Within DFT-r2SCAN, the tetragonal Sc4CoNi2(001) surface (I4/mmm, #139) (slab: large) is found to have a F adsorption energy (r2SCAN) of -2.862 eV. the tetragonal Cu5Au4Al(121) surface (P4/m, #83) (slab: large) was studied in DFT-r2SCAN, where its F adsorption energy (r2SCAN) equals -1.28 eV. Within DFT-r2SCAN, the tetragonal ScZr2Si2(310) surface (P4/mbm, #127) is found to have a F adsorption energy (r2SCAN) of -3.198 eV. the rhombohedral Zr5C4(0001) surface (R-3m, #166) was studied in DFT-r2SCAN, where its F adsorption energy (r2SCAN) equals -2.938 eV. the orthorhombic Fe5Ga3(221) surface (Cmmm, #65) was studied in DFT-r2SCAN, where its F adsorption energy (r2SCAN) equals -1.127 eV. the orthorhombic YCoSn(101) surface (Pnma, #62) was studied in DFT-r2SCAN, where its F adsorption energy (r2SCAN) equals -2.543 eV. the orthorhombic Ni4Nb2O9(110) surface (Pbcn, #60) (slab: large) was studied in DFT-r2SCAN, where its F adsorption energy (r2SCAN) equals -0.194 eV. The (001) surface of MgZr4N5 (I4/m) was studied in DFT-r2SCAN, where its F adsorption energy (r2SCAN) equals -2.388 eV. Within DFT-r2SCAN, the monoclinic Hf2Bi(001) surface (C2/m, #12) is found to have a F adsorption energy (r2SCAN) of -2.18 eV. hexagonal Sr3Cu8Sn4 (P6_3mc, #186) was studied in DFT-r2SCAN, where its F adsorption energy (r2SCAN) equals -2.843 eV. the orthorhombic ZrTiPd(001) surface (Amm2, #38) was studied in DFT-r2SCAN, where its F adsorption energy (r2SCAN) equals -3.18 eV. The (12-31) surface of Sc2Ni12P7 (P-6) was studied in DFT-r2SCAN, where its F adsorption energy (r2SCAN) equals -1.628 eV. the B2 NiAl(110) surface (slab: large) was studied in DFT-r2SCAN, where its F adsorption energy (r2SCAN) equals -0.908 eV. Within DFT-r2SCAN, the trigonal TbFe2Al(10-10) surface (P-3m1, #164) is found to have a F adsorption energy (r2SCAN) of -2.928 eV. Within DFT-r2SCAN, the (11-21) surface of LuPdAl (P-62m) is found to have a F adsorption energy (r2SCAN) of -2.656 eV. rhombohedral Sc3MgCu4 (R-3m, #166) was studied in DFT-r2SCAN, where its F adsorption energy (r2SCAN) equals -2.998 eV. Within DFT-r2SCAN, the (210) surface of HfCoAs (Pnma) is found to have a F adsorption energy (r2SCAN) of -1.925 eV. Within DFT-r2SCAN, the (311) surface of TiRhSn (F-43m) is found to have a F adsorption energy (r2SCAN) of -1.558 eV. the orthorhombic MnFeB2(001) surface (Amm2, #38) (slab: large) was studied in DFT-r2SCAN, where its F adsorption energy (r2SCAN) equals -0.923 eV. the orthorhombic TiNiAs2(001) surface (Pnma, #62) was studied in DFT-r2SCAN, where its F adsorption energy (r2SCAN) equals -0.812 eV. the monoclinic Ta2Nb2C3(31-1) surface (C2/m, #12) was studied in DFT-r2SCAN, where its F adsorption energy (r2SCAN) equals -1.544 eV. Within DFT-r2SCAN, the rhombohedral Al2Ti5N3(01-12) surface (R-3m, #166) is found to have a F adsorption energy (r2SCAN) of -2.28 eV. the L11 NiCu(0001) surface was studied in DFT-r2SCAN, where its F adsorption energy (r2SCAN) equals -0.78 eV. The (100) surface of Ti4Ni2O (Fd-3m) was studied in DFT-r2SCAN, where its F adsorption energy (r2SCAN) equals -2.787 eV. σ-Ta11Al4 (slab: large) was studied in DFT-r2SCAN, where its F adsorption energy (r2SCAN) equals -2.292 eV. Within DFT-r2SCAN, the (110) surface of Nb (Im-3m) is found to have a F adsorption energy (r2SCAN) of -2.155 eV. tetragonal Hf2ZrSi2 (P4/mbm, #127) was studied in DFT-r2SCAN, where its F adsorption energy (r2SCAN) equals -2.829 eV. NiPtGe2 (P21/m) was studied in DFT-r2SCAN (remark: −0.46 eV on another face), where its F adsorption energy (r2SCAN) equals -0.88 eV. the hexagonal Ti5Ga3O(10-10) surface (P6_3/mcm, #193) (slab: large) was studied in DFT-r2SCAN, where its F adsorption energy (r2SCAN) equals -3.025 eV. Within DFT-r2SCAN, the monoclinic ZrTiC(100) surface (C2/m, #12) is found to have a F adsorption energy (r2SCAN) of -3.262 eV. the orthorhombic Mg2AuAl(112) surface (Cmcm, #63) (slab: large) was studied in DFT-r2SCAN, where its F adsorption energy (r2SCAN) equals -2.108 eV. Within DFT-r2SCAN, the (110) surface of ZrTi2Ga4 (I4/mmm) (slab: large) is found to have a F adsorption energy (r2SCAN) of -2.095 eV.